delta-NNb / LAK / average band velocity magnitude at E_F: 8.640 10⁵ m/s
orthorhombic AlN3Sc2 [Immm] / PBE / calculated lowest direct bandgap: 1.624 eV
V2Ni [Fm-3m], at 12 GPa / PBE / average DOS within approximately ±0.2 eV of the Fermi level: 1.754 states/eV per atom / average band velocity magnitude at E_F: 2.523 10⁵ m/s
monoclinic Cu5PtSn6 [C2/m] / PBEsol / shortest Sn–neighbor distance in the first coordination shell: 2.653 angstrom / d_max from Sn to its first coordination shell: 2.728 angstrom
S-Al2CuMg, sheared by +1.5% between the [100] and [010] axes / PBEsol / average DOS within approximately ±0.2 eV of the Fermi level: 0.275 states/eV per atom
Br2Pb, two-dimensional crystal / HSE06@PBE / ionization potential (IP): 7.49 eV
tetragonal O5TiW [I4mm] / PBEsol (remark: doubtful) / hole conductivity effective mass (directional harmonic mean): 1.449 m_0
ZrSiC2 [P3m1] / r2SCAN / calculated band gap E_g: 0.50 eV